Simulation summary

Crystal & Space group & Case & Functional & ∫(ρ↑ − ρ↓) dV over the atom's Voronoi cell [electrons] \\
\hline
3C-SiC & F-43m & vanadium-on-Si substitution, 3C polytype, charge 0, spin 1/2, about D2d symmetry, nucleus: Si with 4 C at 1.89 Å, 4.36 Å from the atom with the most spin, mean of 4 alike & hybrid DFT (HSE06) & 0.000 \\
monoclinic HfO2 & P21/c & Sc on Hf's site next to Sn on Hf's site, charge 0, spin 1/2, about C1 symmetry, nucleus: Hf with 7 O at 2.03 to 2.21 Å, 2.14 Å from the atom with the most spin & r2SCAN on HSE06 geometries & -0.014 \\